r2SCAN meta-GGA predicts that Sc₂GeTe [P6₃/mmc, hexagonal] (+1.2% axial strain in the [112̄0] direction) has a mean transverse strain of -0.316 %.
r2SCAN meta-GGA predicts that Bi₂GeO₅ [Cmc2₁, orthorhombic] (under biaxial strain of +3% in the (001) plane) (remark: without LO-TO splitting) has a highest zone-center phonon of 852 cm-1.